| Formula | Case | Functional | Remark | Result |
|---|---|---|---|---|
| InAs (F-43m) with Mg on 1.56% of the In sites (2.8×10²⁰ cm⁻³) | periodic array of neutral dopants, at the undoped r2SCAN+rVV10 lattice | DFT (r2SCAN) | not checked against measurements | Δ(EV − EF) due to SOC for the undoped host with rigid bands at the same hole concentration p 0.083 eV |
| Sb-doped 4H-SiC (P6₃mc, 1.3×10²¹ cm⁻³, 2.78% of Si sites substituted) | periodic array of neutral dopants, site beside 4 C (quasi-cubic), at the undoped r2SCAN lattice, site symmetry 3m | DFT (r2SCAN) | not checked against measurements; another form is close in energy, and other methods may prefer it | shift of the Fermi level relative to the conduction band edge due to spin-orbit coupling (rigid-band undoped host, same electron count) 0.000 eV |
| SiGe (F-43m) with Tl on 3.12% of the Ge sites (7.3×10²⁰ cm⁻³) | ordered alloy, periodic array of neutral dopants, at the undoped r2SCAN lattice | DFT (r2SCAN) | not checked against measurements | Δ(EV − EF) due to SOC for the undoped host with rigid bands at the same hole concentration p 0.055 eV |
| Bi-doped 4H-SiC (P6₃mc, 1.0×10²¹ cm⁻³, 2.08% of C sites substituted) | periodic array of neutral dopants, site beside 4 Si (hexagonal), at the undoped r2SCAN lattice, site symmetry 3m | DFT (r2SCAN) | not checked against measurements; another form is close in energy, and other methods may prefer it | shift of the Fermi level relative to the conduction band edge due to spin-orbit coupling (rigid-band undoped host, same electron count) 0.000 eV |
| phosphorus-doped 2H-WS2 (P63/mmc) at a doping concentration of 2.3×10²¹ cm⁻³ (6.25% of S sites) | neutral impurities arranged periodically in the bulk layered host, at the pure host's r2SCAN+rVV10 lattice constants | r2SCAN on r2SCAN+rVV10 geometries | not checked against measurements | Δ(EV − EF) due to SOC for the undoped host with rigid bands at the same hole concentration p -0.058 eV |
| Ta-doped β-Ga2O3 (C2/m, 1.67% of Ga sites substituted, 6.3×10²⁰ cm⁻³) | periodic array of neutral dopants, site beside 6 O, at the undoped r2SCAN lattice | DFT (r2SCAN) | not checked against measurements | shift of the Fermi level relative to the conduction band edge due to spin-orbit coupling (rigid-band undoped host, same electron count) 0.000 eV |
| Sc-doped ZnO (P63mc, 6.25% of Zn sites substituted, 2.6×10²¹ cm⁻³) | periodically doped with neutral impurities, r2SCAN cell parameters from before doping | DFT (r2SCAN) | not checked against measurements | shift of the Fermi level relative to the conduction band edge due to spin-orbit coupling (rigid-band undoped host, same electron count) 0.000 eV |
| 1.5×10²¹ cm⁻³ Bi-doped Si3Ge (P-4m2 host, Ge-site dopant fraction 12.5%) | ordered-alloy model, periodic arrangement of neutral dopant atoms, cell size and shape as in the undoped r2SCAN bulk | DFT (r2SCAN) | not checked against measurements | shift of the Fermi level relative to the conduction band edge due to spin-orbit coupling (rigid-band undoped host, same electron count) 0.000 eV |